Simulation summary

Crystal  Space group  System  Functional  Remark  Result
monoclinic P21/c HfO2  -  σij = 0 for all components  DFT (PBEsol)  not checked against measurements  total energy difference with respect to the polar Pca2_1 polymorph -60.8 meV per formula unit
Hf(NEtMe)4 adsorbed on α-cristobalite SiO2(101) with 4.9 single silanols per nm²  -  molecular adsorption, coverage 0.61 nm⁻²  ωB97M-V//r2SCAN+rVV10  the same calculation in r2SCAN+rVV10 missed its lab check; at best metastable, as a reacted form is lower in r2SCAN+rVV10  adsorption energy E_ads (negative = exothermic) -1.09 eV
Nb3Ru5B2  P4/mbm  geometry optimized at the r²SCAN level  hybrid DFT (HSE06)  -  resistivity–mean free path product for transport along a, constant-λ approximation 115 ×10⁻¹⁶ Ω m²; resistivity–mean free path product for transport along c, constant-λ approximation 14.0 ×10⁻¹⁶ Ω m²; ρ0λ from the directionally averaged conductivity in the constant-mean-free-path approximation 33.8 ×10⁻¹⁶ Ω m²
conversion of [Pb(H2O)6]²⁺ to dissolved [Pb(SO4)(H2O)3] in water with uptake of one SO4²⁻ and loss of 3 H2O  -  ligand, in any protonation state: sulfate  r2SCAN-D4/SMD//B3LYP-D4 with 12 explicit outer waters  the same calculation in ωB97M-V/SMD missed its lab check; the method's mean absolute error on like measurements is 1.9 log units  log K for binding at 25 °C 3.9